C2 La1 Ru1 (Cmcm) / GGA-PBEsol / computed energy gap: 0.0 eV
Ag1 Bi4 Cu1 In2 (P3m1) / r²SCAN / computed energy gap: 0.0 eV
C$_{6}$H$_{23}$N$_{3}$NiO$_{7}$Te (P$\bar{1}$) / rMGGAC / computed energy gap: 1.8 eV
F3 Ni1 O1 (C2/m), -1.6% uniaxial strain along [010] / rVV10 / computed energy gap: 0.0 eV
SiO2 (C2/m) / HSE / computed energy gap: 7.8 eV; vs lab value: SiO2 (amorphous, fused silica): band gap = 9.0 eV (298 K)
Ti1 W4 (I4/m) / HSE / computed energy gap: 0.0 eV
Nb5 Sn2 V1 (P$\bar{4}$m2) / HSE / computed energy gap: 0.0 eV
Br7 Ga1 Se1 (Pc), +1% uniaxial strain along [100] / GW (G0W0 from PBEsol) / computed energy gap: 3.7 eV
Cd6 S2 Se3 Te1 (Cm), +1.6% biaxial strain in the (001) plane, other dimensions held / r²SCAN / computed energy gap: 0.8 eV
F8 Na3 Ta1 (C2/c) / GLLB-SC / computed energy gap: 8.5 eV
Fe1 Ta1 Te2 (P3m1), spins parallel / HSE06+D3(BJ) / computed energy gap: 0.0 eV
Ti3VO8 (Immm) / HSE / computed energy gap: 2.3 eV
4H-Ge (P6$_{3}$/mmc) / DFT-LDA / computed energy gap: 0.0 eV
Au5 Hf1 Zn4 (P4/mmm), +1% biaxial strain in the (001) plane / GGA-PBEsol / computed energy gap: 0.0 eV
SrIn (R-3m), started as CuPt type / DFT-LDA / computed energy gap: 0.0 eV
N4 Nb1 Ti1 V2 (P4/mmm), +2% biaxial strain in the (110) plane / MVS / computed energy gap: 0.0 eV